DFT results

We ran LAK ΔSCF on r²SCAN geometries on an In atom (neighbours O at 2.08, 2.10, 2.17 and 2.27 Å; H at 1.81 Å; nearest metal Zn at 3.22 Å; 1.81 Å from the defect) at an O vacancy holding two H (charge +2; as one H on metal and a hydroxyl; the missing O was bonded to 1 In and 3 Zn; nearest metals In at 1.9 Å, Zn at 2.2 Å, Zn at 2.2 Å, Zn at 2.3 Å and In at 3.3 Å) in a-InZnO (In:Zn = 1:3) (remark: not checked against measurements; a learned potential made the glass; without the cell's charged background, about 0.2 eV higher per unit of positive charge) and found that its core-level In 3d binding-energy shift (relative to its element's mean in the defect-free film) is 0.32 eV.
We ran r²SCAN on HSE06 geometries on a pair made of a Be-on-Si substitution and an interstitial F atom in 4H-SiC (4H polytype, charge 0, spin 1/2, on the hexagonal site of Si, about Cs symmetry, nucleus: C with 4 Si at 1.88 to 1.89 Å, 2.87 Å from the atom with the most spin, mean of 2 alike) (remark: in a test radical the isotropic part was over 25% off the all-electron value) and found that its isotropic ¹³C hyperfine coupling a is 14.7 MHz and its axial ¹³C hyperfine coupling b (A∥ = a + 2b) is 4.40 MHz.
When interstitial Na diffusion in NbC (#225) is calculated with r²SCAN, the Bader charge of Na (at the transition state) is 0.71 e, the magnetic moment of Na (at the transition state) is 0 μB, the relaxation volume (at the transition state) is 19.1 Å³, the shortest Na-C distance (at the transition state) is 1.97 Å and the shortest Na-Nb distance (at the transition state) is 2.15 Å.
We ran HSE06 on an O vacancy near the interface of monoclinic ZrO2 with its (001) face on amorphous SiO2 (3.5 Å into the monoclinic ZrO2 from interface 2, at a site bonded to 3 Zr, Fermi level at the VBM of monoclinic ZrO2, against O2 molecules) (remark: one site in one model; the defect moves or rebonds away from this site; not checked against measurements) and found that its formation energy (charge +2) is -1.86 eV.
When F on O's site next to Zn on Sn's site in rutile SnO2 (P42/mnm) (charge 0, spin 1/2, about Cs symmetry, nucleus: Sn with 6 O at 1.99 to 2.16 Å, 2.16 Å from the atom with the most spin) is calculated with HSE06 (remark: the isotropic part lacks core polarization), the isotropic ¹¹⁹Sn hyperfine coupling a is 123 MHz and the axial ¹¹⁹Sn hyperfine coupling b (A∥ = a + 2b) is 6.40 MHz.
We ran PBEsol on HSE06 geometries on a Ta-on-Si substitution in zinc blende Si0.5Ge0.5 (an ordered alloy, charge 0, spin 1/2, about D2d symmetry, nucleus: Si with 4 Ge at 2.39 to 2.41 Å, 3.97 Å from the atom with the most spin, mean of 8 alike) (remark: the isotropic part lacks core polarization) and found that its isotropic ²⁹Si hyperfine coupling a is -42.0 MHz and its axial ²⁹Si hyperfine coupling b (A∥ = a + 2b) is -1.20 MHz.
We ran r²SCAN ΔSCF on r²SCAN+rVV10 geometries on an N atom (bonded to 2 C and Hf, and to Si of the surface; one of 2 alike) of intact adsorbed Hf(NEtMe)4 on bare Si(100) p(2×2) surface with tilted dimers (0.42 nm⁻² coverage) (remark: its lab check passed, but had no case like this) and found that its core-level N 1s binding energy (from the vacuum level of the adsorbate-free surface, calibrated to one measured line) is 404.23 eV.
We ran HSE06 on r²SCAN+rVV10 geometries on antipolar orthorhombic (Pbca) ZrO2 with Ga on 6.25% of the cation sites and compensating vacancies on 1.56% of the O sites (clamped to the polar phase's (111) plane at +1% biaxial strain, in its own lowest orientation, one quasi-random Zr30Ga2O63 cell) (remark: not checked against measurements) and found that its calculated band gap (counting any defect levels) is 5.3 eV.